Calculated properties

Zn2CdSe3 (Cc, No. 9), share: 32 | HSE06 with 32% exact exchange | Eg (HSE06, α = 32%) 2.34 eV